compound, symmetry, case, theory, remark, result
beta-Si3N4, P63/m, "B on Si's site next to Mg on Si's site, in its lowest form at each charge", HSE06 hybrid DFT, the supercell may bias an open shell's anisotropy; not checked against measurements, "change in defect formation energy at -1.5% volumetric strain under hydrostatic deformation, charge state 0 104 meV; change in defect formation energy at +1.5% volumetric strain under hydrostatic deformation, charge state 0 -123 meV; ΔE_form (-2% biaxial strain, (001) plane, q = 0) 518 meV; ΔE_form (+2% biaxial strain, (001) plane, q = 0) -759 meV; formation energy at -1% strain under [100] uniaxial stress relative to the unstrained crystal, charge state 0, energetically most favourable orientation 16 meV; formation energy at +1% strain under [100] uniaxial stress relative to the unstrained crystal, charge state 0, energetically most favourable orientation -148 meV"
alpha-quartz GeO2, P3121, interstitial Pd, r2SCAN with HSE06 band edges, a lower state may be missing; an unsure finite-size correction, zero-phonon transition energy for electron capture by the q = +2 defect 3.74 eV; E_rel (e⁻ capture at q = +2) 1.54 eV; mean phonon energy ħω for electron capture at q = +2 42 meV; configuration-coordinate crossing-point barrier for electron capture by the +2 charge state 0.79 eV; full width at half maximum of the emission band at 300 K for electron capture at charge +2 0.73 eV
A-La2O3, -, "nitrogen-aluminum pair (N_O–Al_La), charge -1, at a 4-fold site of O, C1 but nearly Cs symmetry, atom: the defect's Al, with 3 O, 1 N and 1 La as neighbours", r2SCAN meta-GGA, -, Einstein frequency along the stiffest axis (all other atoms fixed) 490 cm-1; Einstein-oscillator wavenumber ν̃_E for one atom vibrating along its second-stiffest axis in an otherwise rigid lattice 471 cm-1; Einstein wavenumber along the softest principal axis (all other atoms fixed) 426 cm-1
CH3CHOH adsorbed on Ru(0001) precovered with 1.3 cod per nm², -, "1.59 nm² cell, cod: 1,5-cyclooctadiene", rev-vdW-DF2, this method missed its lab check on clean surfaces, "E_form (ref. CH4(g), H2O(g), H2(g)) 1.44 eV"
bare monoclinic HfO2(001), -, "O atom (bonded to Ru, and to O and Hf of the surface) of intact adsorbed RuO4, coverage 0.95 per nm²", PBEsol ΔSCF on r2SCAN+rVV10 geometries, "not checked against measurements; the surface is metastable, as it has a lower form; a bond of the surface opens; less sure, as electrons probably drifted into a level that the hole pulls down", chemical shift ΔEb of the oxygen 1s binding energy relative to oxygen bonded to ruthenium in RuO4 vapour -0.20 eV
Ru(CO)4 on the mixed aluminum/ruthenium-terminated RuAl (110) surface, -, -, r2SCAN+rVV10//rev-vdW-DF2, the same calculation in rev-vdW-DF2 missed its lab check on binding energies; a bond is so stretched that an adsorbate may be little more than its pieces; a ligand is bound by another atom than usual; the slab's lower magnetic state isn't used, harmonic Gibbs free energy of adsorption at 10 Pa and 200 °C -4.60 eV; harmonic Gibbs free energy of adsorption at 10 Pa and 300 °C -4.26 eV; harmonic Gibbs free energy of adsorption at 10 Pa and 400 °C -3.93 eV
"Si0.5Ge0.5(100)-(2×1), with one Cl on each dimer atom", -, "recoil ejection of GeCl from the surface, kick along the outward normal to the group GeCl as a whole, which has 3 Ge-Si bonds to the surface and whose Ge lies 2.09 Å below the highest atom, 1.22 nm² cell at 0 K, one trajectory after a recoil of 7.903 eV", r2SCAN molecular dynamics, -, GeCl restoring force (t = 163.48 fs) 0.77 eV/Å; GeCl restoring force (t = 211.18 fs) 0.48 eV/Å
HfC, Fm-3m, "solute Ru atoms, element-rich limits at μi = μi(pure element) or where a vacancy formation energy reaches zero, other compounds neglected", PBEsol on r2SCAN geometries, the same calculation in r2SCAN missed its lab check, "equilibrium activation energy for diffusion by the C vacancy mechanism, relative to its most stable site (Hf-rich limit) 4.35 eV; C-rich equilibrium activation enthalpy of diffusion via V_C, with its most stable site as the zero of energy 8.01 eV"
TaB2, P6/mmm, Zn migration by the interstitial mechanism, optB86b-vdW on r2SCAN geometries, not checked against measurements, "activation energy for migration in three dimensions 3.80 eV; transition-state solution energy of Zn, highest saddle, vs. elemental bulk Zn 11.15 eV; energy of the true interstitial relative to the lowest-energy configuration, in which it occupies a host site 3.54 eV; direct interstitial hopping barrier (no intermediate substitutional configuration) 0.26 eV"
amorphous In-Ga-Zn oxide (In:Ga:Zn = 3:2:1), -, "O atom (bonded to 2 In, 1 Ga and 1 Zn; to 3 In and 1 Ga without the defect; 2.39 Å from the defect) at interstitial H (charge -1; as H on metal; nearest metals In at 1.9 Å, In at 2.2 Å, In at 2.7 Å, In at 2.8 Å and Ga at 2.9 Å)", r2SCAN meta-GGA, such values missed their lab check; a learned potential made the glass; usually not the lowest form at this charge, ¹⁷O quadrupolar coupling constant C_Q 3.40 MHz; asymmetry parameter of the nuclear quadrupole interaction 0.79
reaction Rh(EtCp)(CO)2* → Rh(EtCp)(CO)* + CO* on Rh(111) precovered with 5.7 NH per nm², -, A = 1.57 nm², harmonic transition-state theory on rev-vdW-DF2, "this method missed its lab check on clean surfaces' barriers; may be too fast, as any rise to the separated fragments isn't counted", "log10 of the forward rate coefficient in s⁻¹ at 200 °C 10.9; log10 of the forward rate coefficient in s⁻¹ at 300 °C 11.3; log10 of the forward rate coefficient in s⁻¹ at 400 °C 11.5; log10 of the reactive sticking coefficient at 300 °C, neglecting site blocking by the layer 0.0"
H/Si(100)-(2×1) at 1 ML coverage (one H on each dimerized Si), -, "band of the antisymmetric deformation of CH3 bonded to O (mixed with the antisymmetric deformation of CH3 bonded to C; umbrella of CH3 bonded to O; 2 modes per cell) at the reacting site after the step Si-H* + Hf(MeCp)2Me(OMe) → Si-Hf(MeCp)2(OMe)* + CH4, simulation cell of 1.2 nm²", GGA-PBEsol, the product may have lower forms, harmonic vibrational frequency (intensity-weighted average) 1401 cm-1
InGaZnO4, P2/m, "fluorine-lithium pair (F_i–Li_Zn), Ga/Zn row ordering, +1 charge state, spin-3/2, near-C1 symmetry", PBEsol on HSE06 geometries, -, total spin population on the F atoms 0.06 electrons; total spin population on the Ga atoms -0.03 electrons; total spin population on the In atoms 0.00 electrons; total spin population on the Li atoms 0.00 electrons; total spin population on the O atoms 2.79 electrons; total spin population on the Zn atoms 0.17 electrons
BiSbTe3, P2/m, "Ta on Sb's site, an ordered alloy", DD-RSH-CAM, a further charge may be stable; a charge may not be stable; this method missed its lab check, q_max (stable charge states) 2 e
4H-SiC, -, "silicon-magnesium pair (Si_C–Mg_Si), Si on h and C on k, m = 2 μB at charge +2, m = 1 μB at charge +1, q = +2 in a metastable configuration", r2SCAN meta-GGA, "it has rearranged away from the named sites; one charge is never the lowest (negative U); such barriers missed their lab check, and real ones can be far lower", "Marcus electron-capture barrier, q = +2 1.12 eV; classical barrier to hole trapping by the defect in charge state +1, from configuration-coordinate curves 0.01 eV; hole capture barrier from Marcus theory (initial charge state +1) 0.02 eV"
sapphire (Al2O3), -, "nitrogen-calcium pair (N_O–Ca_Al), charge -1, spin 1/2, about C1 symmetry, nucleus: O with 3 Al at 1.81 to 1.93 Å and 1 Ca at 2.29 Å, 2.72 Å from the atom with the most spin", HSE06 hybrid DFT, -, ¹⁷O principal hyperfine coupling constant (smallest in magnitude) -1.85 MHz; oxygen-17 hyperfine interaction tensor eigenvalue with the middle absolute value -1.94 MHz; principal component of A(¹⁷O) with the largest absolute value -8.29 MHz; core-polarization contribution to the ¹⁷O isotropic hyperfine coupling constant 1.39 MHz
HfZrO4, Pc, "Ga on Hf's site next to a vacancy of O, on the O site with 2 Hf + 1 Zr neighbours at a mean 2.11 Å, net spin 0 μB at charge +1 and 1 μB at charge 0, in a metastable form at charge +1", DD-r2SCAN, one charge is never the lowest (negative U), ΔQ (+1/0) 3.75 amu^½ Å; maximum atomic displacement between charge states +1 and 0 0.30 Å
N substituting for O near the SiO2/GaN interfaces on both polar faces, -, "a-SiO2/GaN(0001) Ga-face, interface 1, 0.7 Å into the a-SiO2, site bonded to 2 Ga and 1 Si", HSE06 hybrid DFT, one site in one model; this method missed its lab check; includes rebonding, ΔQ (+1/0) 5.2 amu^½ Å
InSb (F-43m) with N on 3.12% of the Sb sites (4.5×10²⁰ cm⁻³), -, "periodic array of neutral dopants, at the undoped r2SCAN+rVV10 lattice, no spin-orbit coupling", r2SCAN meta-GGA, the same calculation in HSE06 missed its lab check; the doped cell's gap is inverted; the doped cell is a semimetal, computed change in Eg with doping (host-like valence edge to host-like conduction edge) -0.512 eV
pristine MgO(100), -, "surface Mg atom (bonded to 5 O, and to I of the adsorbate; level with the adsorbate-free surface's top heavy atom; one of 2 alike) beside intact adsorbed SiH2I2, coverage 0.71 × 10¹⁴ cm⁻²", r2SCAN+rVV10, -, length of the shortest magnesium–oxygen bond 2.00 Å; largest bond length d(Mg–O) 2.27 Å; r(Mg_surf–I_ads) 3.05 Å
antipolar o-ZrO2 (Pbca) with 6.25% Ba cation substitution compensated by 3.12% vacancies on the O sublattice, -, "Zr30Ba2O62 SQS supercell, one configuration, matched to the polar phase's (111) plane at +2% biaxial strain, own lowest-energy orientation", r2SCAN+rVV10, not checked against measurements, "shortest edge length of the pseudo-cubic unit cell 5.075 Å; pseudocubic lattice parameter bpc, with apc ≤ bpc ≤ cpc 5.193 Å; longest cell edge in the pseudocubic setting 5.352 Å"
a-InGaO (In:Ga = 1:1), -, "Ga atom (bonded to 4 O; 3.92 Å from the defect) at an O vacancy holding two H (charge 0; as two H on metals; the missing O was bonded to 2 In and 2 Ga; nearest metals Ga at 2.2 Å, Ga at 2.2 Å, In at 2.3 Å, In at 2.8 Å and In at 3.4 Å)", r2SCAN meta-GGA, not checked against measurements; a learned potential made the glass; with the core hole its sign may differ, "Ga 1s binding energy shift without final-state effects, relative to the Ga average in the defect-free film 0.32 eV; initial-state Ga 1s core-level shift (CLS) from the same atom's binding energy in the pristine structure 0.01 eV"
gaseous MoCl3(NCMe)2, -, name: bis(acetonitrile)trichloromolybdenum, binary-encounter-Bethe (BEB) theory on G0W0 levels//ωB97X-D3(BJ), not checked against measurements, total electron-impact ionization cross section Q_ion(8 eV) 0.219 Å²; total electron-impact ionization cross section Q_ion(10 eV) 0.918 Å²; total electron-impact ionization cross section Q_ion(12 eV) 3.12 Å²; total electron-impact ionization cross section Q_ion(15 eV) 7.43 Å²; total electron-impact ionization cross section Q_ion(20 eV) 14.3 Å²; total electron-impact ionization cross section Q_ion(30 eV) 23.7 Å²
gas-phase abstraction Co(Me-amd)2 + H → Co(CH3NC(CH3)NCH2)(Me-amd) + H2, -, "Me-amd: N,N'-dimethylacetamidinate", ωB97X-D3(BJ), -, internuclear separation of the reacting C–H bond in the first reactant 1.10 Å; Mayer bond order of the first reactant's reacting carbon–hydrogen bond 0.96; Hirshfeld partial charge on the Co atom of the first reactant 0.37 e; net atomic charge on the first reactant's reaction-site C from Hirshfeld population analysis -0.07 e
bare Mo(110), -, "band of the antisymmetric deformation of CH3 bonded to three Mo (the higher in wavenumber of 2 such; one mode per cell) at the reacting site after the step Pt(MeCp)Me3 → Pt(MeCp)Me2* + Me*, 1.1 nm² cell", GGA-PBEsol, "such values missed their lab check in r2SCAN+rVV10; other bonds also changed, which the equation doesn't show; the product may have lower forms", harmonic normal-mode frequency 1302 cm-1
monoclinic Ga2O3, -, "silicon interstitial, defect charge +4, concentration 1e20 cm⁻³, carrier-phonon scattering not included", HSE06 (partly with r2SCAN force constants) + T-matrix and Boltzmann transport, "the same calculation in r2SCAN missed its lab check on dopants that give free carriers; the defect's scattering is probably a little low; the longest shear waves are probably too slow; rough, as a distortion around the defect is nearly unstable", average phonon-defect scattering rate at 1 THz 240 ns⁻¹
"Cu/Cu(111), single adatom at an A-type step with alternating Cu and Sn edge atoms", -, -, transition-state theory on r2SCAN+rVV10, "this method missed its lab check on barriers; the adatom is metastable, as it's lower once it enters or rearranges the surface; the added element's arrangement is assumed; the prefactor is assumed, and may be tenfold off; only a scale, as the barrier is under 3 kT", rate constant k(25 °C) per path for terrace hops 1.8e+11 s⁻¹; rate constant k(100 °C) per path for terrace hops 3.2e+11 s⁻¹; rate constant k(250 °C) per path for terrace hops 6.2e+11 s⁻¹; rate constant k(400 °C) per path for terrace hops 8.9e+11 s⁻¹
"B/P co-doped amorphous silica (3 B and 2 P per 14 Si, Si28B6P4O75 supercell)", -, "reaction B-O + H2S → B-SH + H-O of one molecule with one B-O bond, attack on B in one BO3 unit, breaking a representative 1.35 Å bond to the O that bridges 1 B and 1 Si at 142°", r2SCAN+rVV10, not checked against measurements; the glass is a bond-switching model, insertion energy of the intact molecule from the gas phase to a site beside the bond in the empty glass -0.16 eV
Ti2AlN, P63/mmc, Cd on Al's site, r2SCAN meta-GGA, -, partial charge on cadmium from Bader analysis -1.18 e; local magnetic moment on Cd 0 μB; trace of the relaxation volume tensor 5.0 Å^3; d_min(Cd-Ti) 2.86 Å; d_min(Cd-Al) 2.99 Å
AlN, -, "hydrogen-beryllium pair (H_i–Be_Al), lowest-energy configuration for each charge state", r2SCAN meta-GGA, the pair may not be bound; not checked against measurements, "algebraically smallest eigenvalue of Pij, the elastic dipole tensor, in the -2 charge state with EF at the valence-band edge (positive if the crystal expands) -8.1 eV; intermediate principal component of the defect elastic dipole in charge state -2, Fermi energy at the valence-band maximum, positive for a defect that expands the host 6.0 eV; largest eigenvalue of the defect force-dipole tensor at charge -2, with the Fermi level at the valence band edge (positive when the defect expands the lattice) 6.4 eV"
t-KNbO3(001) (space group P4mm) between TiN(001) electrodes in short circuit, -, "16 cation planes thick, ending in NbO2 below and KO above, rock-salt TiN strained to fit the film, started as one domain, polarized away from the top interface", RPBE on r2SCAN+rVV10 geometries, "not checked against measurements; the electrode is strained by up to 6.0%; sensitive to the k-mesh; carriers spilled into the film in r2SCAN+rVV10, so barriers and fields reflect a pinned band edge, not the interface", out-of-plane internal field E_int in the film (positive if parallel to the polarization) 0.3 MV/cm
N-terminated ε-TaN(10-11) with Pt in place of one N atom 2.4 Å below the surface, -, -, r2SCAN+rVV10 on rescaled rev-vdW-DF2 geometries, "the same calculation in rev-vdW-DF2 missed its lab check on pure metals; metastable, as a structure with a displaced host atom lies over 1 eV lower", "substitution energy of Pt for N, Pt from solid Pt, N returned to gaseous NH3 minus 3/2 H2 6.74 eV; impurity segregation energy, E(this site) − E(same site type 4.8 Å deep) -0.40 eV"